Computed values

| Formula | Case | Theory | Remark | Shift in Pt 4f binding energy from its average over the electrode's interior platinum atoms [eV] | Pt 4f core-level shift in the initial-state approximation, referenced to the mean line inside the electrode [eV] | Core-hole screening contribution to the Pt 4f binding energy shift from the average line position inside the electrode [eV] |
|---|---|---|---|---|---|---|
| a-SiO2 between platinum (111) contacts | Pt atom (bonded to 1 O at 2.00 Å and 9 Pt at 2.72 to 2.86 Å; in the electrode's outer plane) in a stack | PBEsol ΔSCF on r2SCAN geometries | atoms' shifts narrowly missed their lab check; one small model of the interface; the stack has a lower, rebuilt form | 0.29 | 0.19 | 0.10 |